Within DFT-PBEsol, the (010) surface of NbMo5 (space group Cmmm) (4.5 Å film) is found to have a WF of 4.54 eV.